Y2O3(111) (bixbyite, hydroxylated, bridging OH: 3.1 nm⁻²), surface O atom (bonded to 3 Y; 0.6 Å below the surface's top heavy atom; one of 9 alike) by r²SCAN+rVV10 -> length of the shortest oxygen–yttrium bond 2.20 Å, O-Y bond length (max) 2.23 Å